{"formula": "α-quartz GeO2", "sg": "#152", "case": "Y–Al defect pair (Y_Ge–Al_Ge), global-minimum configuration found for each charge state", "xc": "DD-r2SCAN", "remark": "not checked against measurements", "relaxation volume ΔV_rel of the 0 charge state [Å^3]": 16.1, "strain derivative of the formation energy in charge state 0 under tensile biaxial strain in the (001) plane [meV/%]": -125, "strain sensitivity of the defect formation energy under [100] uniaxial tensile stress, signed minimum over orientations (q = 0) [meV/%]": -111, "dE_f/dε for uniaxial stress ∥ [100] (ε > 0 in tension, q = 0, max. over orientations) [meV/%]": 19}
{"formula": "NbB2", "sg": "#191", "case": "Cl_i diffusion, at the highest-energy saddle point for 3D diffusion, Cl coordinated by 2 B and 2 Nb", "xc": "r2SCAN", "remark": "the real crystal is probably full of vacancies, unlike this ideal one; rough, from a coarse k-mesh", "relaxation volume [Å^3]": 24.6}
{"formula": "B1 TaC", "case": "vacancy–Zr defect pair (V_Ta–Zr_Ta), ground-state configuration along the migration path", "xc": "PBEsol", "remark": "a rival form or path lies close; not checked against measurements", "relaxation volume [Å^3]": 0.2}
{"formula": "bromellite (BeO)", "case": "vacancy–Ti defect pair (V_Be–Ti_Be), ground-state configuration along the migration path", "xc": "PBEsol", "remark": "a rival form or path lies close; not checked against measurements", "relaxation volume ΔV_rel of the 0 charge state [Å^3]": 8.1}
{"formula": "monoclinic HfO2", "case": "W at an interstitial site (W_i), global-minimum configuration found for each charge state", "xc": "HSE06", "remark": "not checked against measurements", "relaxation volume in charge state +1 with the Fermi level at the valence band maximum [Å^3]": 15.9, "ΔV_rel (q = +1, EF = EC) [Å^3]": 16.0}
{"formula": "Pd2Si", "sg": "#189", "case": "B at an interstitial site (B_i), alternative low site, B in a 6 Pd + 2 Si environment, host Si displaced, 1.06 Å from the nearest perfect-lattice Si site", "xc": "r2SCAN", "remark": "rough, from a coarse k-mesh", "relaxation volume [Å^3]": 7.5}
{"formula": "wurtzite AlN", "case": "Y–Si defect pair (Y_Al–Si_Al), global-minimum configuration found for each charge state", "xc": "HSE06", "remark": "not checked against measurements", "relaxation volume in charge state +1 with the Fermi level at the valence band maximum [Å^3]": 8.9, "ΔV_rel (q = +1, EF = EC) [Å^3]": 15.9, "dE_f/dε_∥ ((001) biaxial strain, tension positive, charge state +1, EF = E_VBM) [meV/%]": -133, "dE_f/dε for uniaxial stress ∥ [100] (ε > 0 in tension, q = +1, EF = E_VBM, min. over orientations) [meV/%]": -69, "maximum strain derivative of the defect formation energy over orientations, uniaxial tension along [100], charge state +1, Fermi level at the VBM [meV/%]": -36}
{"formula": "zinc-blende ZnS", "sg": "#216", "case": "vacancy–Al defect pair (V_S–Al_Zn), global-minimum configuration found for each charge state", "xc": "r2SCAN", "remark": "not checked against measurements", "relaxation volume in charge state -1 with the Fermi level at the valence band maximum [Å^3]": -18.6, "ΔV_rel (q = -1, EF = EC) [Å^3]": -27.9, "minimum dE_f/dε over defect orientations for biaxial tensile strain in the (001) plane, q = -1, EF at the VBM [meV/%]": 21, "maximum dE_f/dε over defect orientations for biaxial tensile strain in the (001) plane, q = -1, EF at the VBM [meV/%]": 178, "dE_f/dε for uniaxial stress ∥ [110] (ε > 0 in tension, q = -1, EF = E_VBM, min. over orientations) [meV/%]": -11, "maximum strain derivative of the defect formation energy over orientations, uniaxial tension along [110], charge state -1, Fermi level at the VBM [meV/%]": 96}
{"formula": "zincite (ZnO)", "case": "Sn–Si defect pair (Sn_Zn–Si_Zn), global-minimum configuration found for each charge state", "xc": "DD-r2SCAN", "remark": "not checked against measurements", "relaxation volume in charge state +2 with the Fermi level at the valence band maximum [Å^3]": 10.1, "ΔV_rel (q = +2, EF = EC) [Å^3]": 15.0, "dE_f/dε_∥ ((001) biaxial strain, tension positive, charge state +2, EF = E_VBM) [meV/%]": -66, "dE_f/dε for uniaxial stress ∥ [100] (ε > 0 in tension, q = +2, EF = E_VBM, min. over orientations) [meV/%]": -33, "maximum strain derivative of the defect formation energy over orientations, uniaxial tension along [100], charge state +2, Fermi level at the VBM [meV/%]": 11}
{"formula": "bixbyite In2O3", "case": "Ti–N defect pair (Ti_In–N_O), global-minimum configuration found for each charge state", "xc": "DD-r2SCAN", "remark": "not checked against measurements", "relaxation volume in charge state +2 with the Fermi level at the valence band maximum [Å^3]": -2.7, "ΔV_rel (q = +2, EF = EC) [Å^3]": 8.7, "minimum dE_f/dε over defect orientations for biaxial tensile strain in the (001) plane, q = +2, EF at the VBM [meV/%]": -13, "maximum dE_f/dε over defect orientations for biaxial tensile strain in the (001) plane, q = +2, EF at the VBM [meV/%]": 83, "dE_f/dε for uniaxial stress ∥ [110] (ε > 0 in tension, q = +2, EF = E_VBM, min. over orientations) [meV/%]": -20, "maximum strain derivative of the defect formation energy over orientations, uniaxial tension along [110], charge state +2, Fermi level at the VBM [meV/%]": 51}
{"formula": "zircon-type ZrSiO4", "case": "P–P defect pair (P_Si–P_Si), global-minimum configuration found for each charge state", "xc": "DD-r2SCAN", "remark": "not checked against measurements", "relaxation volume ΔV_rel of the 0 charge state [Å^3]": 2.8, "strain derivative of the formation energy in charge state 0 under tensile biaxial strain in the (001) plane [meV/%]": -21, "strain sensitivity of the defect formation energy under [100] uniaxial tensile stress, signed minimum over orientations (q = 0) [meV/%]": -16, "dE_f/dε for uniaxial stress ∥ [100] (ε > 0 in tension, q = 0, max. over orientations) [meV/%]": -5}
{"formula": "4H-SiC", "case": "Ga–B defect pair (Ga_Si–B_Si), global-minimum configuration found for each charge state", "xc": "HSE06", "remark": "not checked against measurements", "relaxation volume ΔV_rel of the 0 charge state [Å^3]": -1.2, "strain derivative of the formation energy in charge state 0 under tensile biaxial strain in the (001) plane [meV/%]": 75, "strain sensitivity of the defect formation energy under [100] uniaxial tensile stress, signed minimum over orientations (q = 0) [meV/%]": -9, "dE_f/dε for uniaxial stress ∥ [100] (ε > 0 in tension, q = 0, max. over orientations) [meV/%]": 90}
{"formula": "CuAu-type InGaAs2", "case": "Zn–Si defect pair (Zn_Ga–Si_Ga), ordered alloy, lowest-energy configuration for each charge state", "xc": "r2SCAN", "remark": "not checked against measurements", "relaxation volume ΔV_rel of the 0 charge state [Å^3]": -4.8, "strain derivative of the formation energy in charge state 0 under tensile biaxial strain in the (001) plane [meV/%]": 16, "strain coefficient of the formation energy (tension positive) for uniaxial loading along [100] of the tetragonal cell with free lateral relaxation, most negative or least positive over orientations, charge 0 [meV/%]": 7, "max. dE_f/dε over orientations (uniaxial stress ∥ [100], tetragonal cell, tensile ε > 0, q = 0) [meV/%]": 9}
{"formula": "RhAl", "sg": "#221", "case": "Ar_i diffusion, at the highest-energy saddle point for 3D diffusion, Ar coordinated by 4 Al and 2 Rh", "xc": "r2SCAN", "remark": "rough, from a coarse k-mesh", "relaxation volume [Å^3]": 30.9}
{"formula": "Ta", "sg": "#136", "case": "H at an interstitial site (H_i), other low-energy H position, CN = 4 (Ta), 1.87 Å to the nearest regular Ta lattice site", "xc": "r2SCAN", "remark": "rough, from a coarse k-mesh", "relaxation volume [Å^3]": 2.4}
{"formula": "cubic CaF2", "case": "Be at an interstitial site (Be_i), ground-state configuration along the migration path", "xc": "PBEsol", "remark": "a rival form or path lies close; not checked against measurements", "relaxation volume in charge state +2 with the Fermi level at the valence band maximum [Å^3]": 22.9, "ΔV_rel (q = +2, EF = EC) [Å^3]": 44.6}